Calculated properties

crystal; system; method; remark; result
addition RuO4(g) + GeH4(g) → RuO2(GeH3O)(OH)(g); -; ωB97M-V//ωB97X-D3(BJ); not checked against measurements; activation enthalpy at 298 K (from separated reactants, singlet path) 27.9 kJ/mol
gas-phase abstraction Rh(MeCp)(chd) + Br → Rh(cyclo[C(CH2)CHCHCHCH])(chd) + HBr; chd: 1,3-cyclohexadiene; ωB97M-V//ωB97X-D3(BJ); "this method missed its lab check on activation energies; the saddle lies below the separated products"; activation enthalpy at 298 K (from separated reactants, doublet path) 3.7 kJ/mol
gas-phase ligand exchange between Ti(CH3)I3 and Al(CH3)3 to form Ti(CH3)2I2 and Al(CH3)2I; -; ωB97M-V//ωB97X-D3(BJ); "not checked against measurements; the saddle lies below the separated products; a lower saddle may exist"; activation enthalpy at 298 K (from separated reactants, singlet path) -7.7 kJ/mol
the gas-phase ligand exchange SiH(N(CH3)2)3 + Si2H6 → SiH2(N(CH3)2)2 + CH3N(CH3)SiH2SiH3; -; r2SCAN-D4//ωB97X-D3(BJ); not checked against measurements; activation enthalpy at 298 K (from separated reactants, singlet path) 90.5 kJ/mol
gas-phase CpH elimination InCp + CH3SH → In(CH3S) + HCp; -; ωB97M-V//ωB97X-D3(BJ); this method missed its lab check on activation energies; activation enthalpy at 298 K (from separated reactants, singlet path) 69.2 kJ/mol
O-transfer channel of the gas-phase NiCl2 + N2O reaction leading to NiOCl2 + N2; -; PW6B95-D3(BJ)//ωB97X-D3(BJ); "the same calculation in ωB97M-V missed its lab check on activation energies; a far lower saddle may exist"; activation enthalpy at 298 K (from separated reactants, quintet path) 268.8 kJ/mol
gas-phase protolysis Rh(EtCp)(chd) + PH3 → Rh(PH2)(chd) + EtCpH; EtCpH: 1-ethylcyclopentadiene, chd: 1,3-cyclohexadiene; PW6B95-D3(BJ)//ωB97X-D3(BJ); "the same calculation in ωB97M-V missed its lab check on activation energies; the saddle lies below the separated products"; activation enthalpy at 298 K (from separated reactants, singlet path) 116.1 kJ/mol
the gas-phase ligand exchange Ti(CH3)Cl3 + SiH2Cl2 → TiHCl3 + SiHCl2CH3; -; CCSD(T)//ωB97X-D3(BJ); "not checked against measurements; its basis overbinds saddles with such heavy atoms, so the barrier is probably too low"; activation enthalpy at 298 K (from separated reactants, singlet path) 103.3 kJ/mol